Calculated properties

1. Y4P2Se in R-3m: r²SCAN+rVV10 magnetic moment 0.0 μB per atom
2. C16H16ClNO2S in P-1: r²SCAN+rVV10 distance to the next valence band 0.01 eV
3. RbPtO2 in Cmcm: DFT-r2SCAN electron effective mass 16.00 electron masses
4. sodium vanadyl phosphate in P2_1/c: r²SCAN+U electron mass (along c) 0.99 m_e, electron mass (normal to the bc plane) 41 m_e
5. Ca2Pd4Ga5 in Fmmm: DFT-r2SCAN electrons per atom (filled shells, Pd 4d) 9.3, band centre from the Fermi level (filled shells, Pd 4d) -3.35 eV, electrons per atom (filled shells, Ga 4s) 1.1, band centre from the Fermi level (filled shells, Ga 4s) -6.75 eV, electrons per atom (filled shells, Ga 4p) 2.4, band centre from the Fermi level (filled shells, Ga 4p) -3.23 eV
6. Mg4PdZn2 in R-3m: DFT-r2SCAN volume 18 Å³ per atom
7. CaPaMo2O8 in I-4: r²SCAN+U effective density of valence states at 300 K 6.6e+19 per cm³, distance to the next valence band of its spin 0.14 eV, distance to the valence top of the other spin 2.05 eV
8. HfZrSe4 in C2/m: r²SCAN+rVV10 electrons per atom (filled shells, Hf 5d) 2.7, electrons per atom (filled shells, Zr 4d) 2.6, electrons per atom (filled shells, Se 4p) 4.5, band centre from the valence band top (filled shells, Se 4p) -2.52 eV